DFT results

formula  space group  case  method  result
orthorhombic Ag2Cu3NiSn2 intermetallic  Pmm2, no. 25  neutral Ni on the Ag site (Ni(Ag)), 32-atom supercell  HSE06  average DOS within approximately ±0.4 eV of the Fermi level 0.291 states/eV per atom
tetragonal niobium ruthenium silicide (NbRu3Si2)  P4/mmm, no. 123  neutral Ru vacancy defect (v(Ru)) (14-fold site), 24-atom supercell  PBEsol  average DOS within approximately ±0.4 eV of the Fermi level 0.524 states/eV per atom
monoclinic Sn3GeSi10  Cm, no. 8  -  optPBE-vdW  average DOS within approximately ±0.4 eV of the Fermi level 0.094 states/eV per atom
tetragonal Ca3ScCu4 intermetallic  P4/mmm, no. 123  -  PBEsol  average DOS within approximately ±0.4 eV of the Fermi level 0.713 states/eV per atom
InSnSb  R3m  Cd substituting for In (site 1 of 2), 1 in 8  rev-vdW-DF2  average DOS within approximately ±0.4 eV of the Fermi level 0.397 states/eV per atom
Rb4NiO4  C2/m  neutral Rb vacancy (4-fold site), 36-atom cell  r²SCAN  average DOS within approximately ±0.4 eV of the Fermi level 0.433 states/eV per atom; spin polarisation in the vicinity of the Fermi level -88.45 %; total magnetization of the cell 9 Bohr magnetons; largest local spin magnetic moment μ_spin 0.963 Bohr magnetons
tetragonal europium gold germanide (EuAu2Ge2)  I4/mmm, no. 139  -  r²SCAN  average DOS within approximately ±0.4 eV of the Fermi level 1.305 states/eV per atom; spin polarisation in the vicinity of the Fermi level 78.05 %; largest local spin magnetic moment μ_spin 6.463 Bohr magnetons
monoclinic Sn3Ge4Si5  Pm, no. 6  C-for-Ge substitution (C(Ge)) (next to 2 Ge and 2 Si), 1 in every 8 substituted  r2SCAN+SOC  average DOS within approximately ±0.4 eV of the Fermi level 0.109 states/eV per atom
HfWC  P31m  neutral C vacancy (site 2 of 2), 27-atom cell  HSE06  average DOS within approximately ±0.4 eV of the Fermi level 0.390 states/eV per atom
monoclinic SbAsTe3  C2/m, no. 12  Si-for-Sb substitution (Si(Sb)), 1 in every 6 substituted  rVV10  average DOS within approximately ±0.4 eV of the Fermi level 0.302 states/eV per atom
rhombohedral Ca3La2 intermetallic  R-3m, no. 166  neutral La on the Ca site (La(Ca)) (next to 12 Ca), 35-atom supercell  HSE12s  average DOS within approximately ±0.4 eV of the Fermi level 1.107 states/eV per atom
rhombohedral BaSrZn2 intermetallic  R3m, no. 160  -  SOGGA  average DOS within approximately ±0.4 eV of the Fermi level 0.985 states/eV per atom
monoclinic Ti2CoCu3Al2 intermetallic  Pm, no. 6  Zn-for-Al substitution (Zn(Al)) (5-fold site), 1 in every 8 substituted  HSE06  average DOS within approximately ±0.4 eV of the Fermi level 0.427 states/eV per atom
cubic titanium cobalt germanide (Ti4Co7Ge6)  Im-3m, no. 229  -  HSE12s  average DOS within approximately ±0.4 eV of the Fermi level 0.767 states/eV per atom
orthorhombic magnesium platinum antimonide (Mg2Pt5Sb)  Pbam, no. 55  Pb-for-Sb substitution (Pb(Sb)), 1 in every 4 substituted  PBEsol  average DOS within approximately ±0.4 eV of the Fermi level 0.331 states/eV per atom
orthorhombic calcium copper oxide (Ca2CuO3)  Immm, no. 71  -  HSE06  average DOS within approximately ±0.4 eV of the Fermi level 0.098 states/eV per atom